fluorite CaF2(110)/tetragonal CuBSe2(101) was studied in r²SCAN+rVV10 with HSE06 band edges, where its valence band offset Ev(CaF2) − Ev(CuBSe2) equals -4.45 eV and its conduction band offset Ec(CaF2) − Ec(CuBSe2) equals 2.70 eV.
Within r²SCAN+rVV10 with HSE06 band edges, P-3m1 SiTe2(0001) on P-6m2 GaSe(0001) (remark: this method failed a lab check: a barrier's change between two metals on one substrate) is found to have an electron barrier height of 1.37 eV and a hole barrier height of 0.411 eV.
Fm-3m LaS(100) on Pm-3m Pd3Sn(111) was studied in r²SCAN+rVV10, where its work of separation W_sep equals 1.95 J/m², its minimum atom–atom distance between film and substrate equals 2.72 Å and its work function difference (LaS minus Pd3Sn) equals -2.76 eV.
Sc2B2O (#194) was studied in r2SCAN, where its formation energy per atom equals -1.86 eV atom⁻¹.
Within r²SCAN+rVV10 with HSE06 band edges, P-3m1 La2O3(0001) on P63/mmc InGaO3(10-12), fit 3 is found to have a valence band offset Ev(La2O3) − Ev(InGaO3) of 0.880 eV and a conduction band offset Ec(La2O3) − Ec(InGaO3) of 2.86 eV.
Within r²SCAN+rVV10 with HSE06 band edges, cubic GaP(110)/trigonal MgAl2C2(10-11) is found to have a valence band offset Ev(GaP) − Ev(MgAl2C2) of -0.670 eV and a conduction band offset Ec(GaP) − Ec(MgAl2C2) of -0.983 eV.
rhombohedral PdCoO2(01-12) on monoclinic Ga2O3(100) was studied in r²SCAN+rVV10, where its minimum atom–atom distance between film and substrate equals 1.90 Å and its interface dipole equals 0.428 eV.
cubic KMgF3(100)/cubic CaS(100), lattice match 2 was studied in r²SCAN+rVV10 with HSE06 band edges, where its valence band offset Ev(KMgF3) − Ev(CaS) equals -3.98 eV and its conduction band offset Ec(KMgF3) − Ec(CaS) equals 2.42 eV.
rhombohedral CsICl2(11-20) on monoclinic Zn3Mo2O9(001) was studied in r²SCAN+rVV10, where its work of separation W_sep equals 0.341 J/m², its minimum atom–atom distance between film and substrate equals 2.28 Å and its interface dipole equals -0.818 eV.
rhombohedral NiTiO3(0001) on hexagonal CdSe(0001)A was studied in r²SCAN+rVV10, where its work of separation W_sep equals 0.958 J/m², its minimum atom–atom distance between film and substrate equals 2.39 Å and its interface dipole equals -0.846 eV.
Within r²SCAN+rVV10, Fm-3m MgO(100) on F-43m InP(100) is found to have a work of separation W_sep of 0.694 J/m², a minimum atom–atom distance between film and substrate of 2.28 Å and an interface dipole of -1.21 eV.
Within r²SCAN+rVV10 with HSE06 band edges, cubic NaCl(110)/tetragonal SnO2(110) is found to have a valence band offset Ev(NaCl) − Ev(SnO2) of 0.121 eV and a conduction band offset Ec(NaCl) − Ec(SnO2) of 3.95 eV.